Calculated properties

1. cubic CrAg3Te4 [P-43m], keeping the CrAg3Se4 lattice: HSE06 computed E_gap 0.0 eV
2. orthorhombic Y2Au3Si [Pmm2], +1% isotropic strain within the (100) plane: r²SCAN lattice parameter a 3.553 angstrom, b-axis lattice constant 4.427 angstrom, length of lattice vector c 8.071 angstrom, calculated density 10.42 g/cm3, mean nearest-neighbour distance 2.738 angstrom, shortest Au–neighbor distance in the first coordination shell 2.500 angstrom
3. Ga2Al3AsSb4 [Cm], +2% uniaxial strain along [010]: HLE17 CBM effective mass 0.06 m₀
4. monoclinic Ni3Sn4 [C2/m], under uniaxial strain of -3.6% in the [100] direction, other dimensions fixed: GGA-PBEsol energy relative to the unstrained structure 15.74 meV/atom, uniaxial stress (+ tensile, − compressive) -8.269 GPa
5. triclinic C4H5NO4S [P-1], +2% biaxial strain parallel to (100), zero out-of-plane strain: PET-MAD-S 1.6+D3(BJ) (machine-learned potential) energy relative to the unstrained structure 0.628 meV/atom, mean biaxial stress (tension positive) 0.464 GPa
6. 4H-ZnS, +1% isotropic strain within the (11-20) plane: r²SCAN computed lowest direct bandgap 2.632 eV; vs observed: unstrained ZnS (4H, P63mc): band gap 3.85 eV
7. orthorhombic Ni3Cu3Ga2 [Pmmm], +3% isotropic strain within the (010) plane: AM05 computed E_gap 0.0 eV
8. rhombohedral FeMn [R-3m]: BEEF-vdW (remark: not the ground state; doubtful) heat of formation 0.2 eV/atom
9. Sc4IrCu3 [P4/mmm]: vdW-DF-cx heat of formation -0.5 eV/atom
10. Y3Ru2In [P4/mmm]: GGA-PBEsol D(E) averaged from about 0.2 eV below to about 0.2 eV above E_F 0.534 states/eV per atom
11. He [P63/mmc]: r²SCAN+D3(BJ) computed lowest direct bandgap 18.18 eV
12. trigonal PtAuAs2 [P-3m1]: RPA@r²SCAN heat of formation 0.0 eV/atom
13. Cd3Zn2Se2Te3 [R3m], +6.75% shear strain between [1-100] and [0001]: GGA-PBEsol energy relative to the unstrained structure 6.185 meV/atom, shear stress component 0.986 GPa
14. triclinic ordered Pd5Se0.5S3.5 [P1]: HSE06 (remark: doubtful: it includes the strain energy of another functional's geometry) heat of formation -0.4 eV/atom
15. orthorhombic ScSCl [Pmmn]: LDA heat of formation -2.2 eV/atom
16. rhombohedral Y6WS12 [R-3], -0.8% isotropic strain within the (0001) plane: r²SCAN0 computed lowest direct bandgap 2.272 eV
17. orthorhombic Ti5C2N3 [Immm]: HSE06 heat of formation -1.5 eV/atom
18. monoclinic In3SnBi [P2_1/m]: r²SCAN (remark: doubtful) D(E) averaged from about 0.2 eV below to about 0.2 eV above E_F 0.287 states/eV per atom
19. WMo2Ni2 [I4mm], -0.8% uniaxial strain along [001]: r²SCAN lattice parameter a 3.135 angstrom, length of lattice vector c 13.82 angstrom, calculated density 12.06 g/cm3, mean nearest-neighbour distance 2.545 angstrom, shortest Ni–neighbor distance in the first coordination shell 2.501 angstrom, longest Ni bond length in the first coordination shell 3.135 angstrom
20. Ti2Ir2Co2MgGa [P-4m2]: r²SCAN+SOC computed E_gap 0.0 eV
21. Sr2Ir2GeSi [P4mm]: LDA (remark: doubtful: it relaxed to a cell whose proportions differ from the given one's by over 8%) R at 589 nm 42.78 %, real refractive index (589 nm) 2.444, optical extinction coefficient at a wavelength of 589 nm 2.286, real refractive index (193 nm) 1.525, optical extinction coefficient at a wavelength of 193 nm 1.693
22. trigonal Fe3Co4Ge2 [P-3m1]: PBEsol+SOC total magnetic moment per atom 1.4 μB/atom
23. monoclinic C7F5N [Pc]: r²SCAN+D3(BJ) (remark: doubtful) CBM effective mass 5.61 m₀
24. tetragonal UPd2Ge2 [I4/mmm]: PBEsol+SOC total magnetic moment per atom 0.0 μB/atom